Computed values

When Te on As's site in CuAu-I ordered InGaAs2 in P-4m2 (In and Ga in alternate (001) planes (the real alloy is mostly random), charge +1) is calculated with DFT-r2SCAN (remark: such values missed their lab check; one k-point can split like atoms by about 0.3 eV), the As 3d core-electron binding energy shift ΔCEBE referenced to defect-free bulk (initial-state model, mean of 4 atoms at a distance of 4.0 Å from the defect centre) is 0.26 eV, the As 3d core-electron binding energy shift ΔCEBE referenced to defect-free bulk (initial-state model, mean of 4 atoms at a distance of 4.2 Å from the defect centre) is 0.25 eV and the As 3d core-electron binding energy shift ΔCEBE referenced to defect-free bulk (initial-state model, mean of 3 atoms at a distance of 4.4 Å from the defect centre) is 0.24 eV.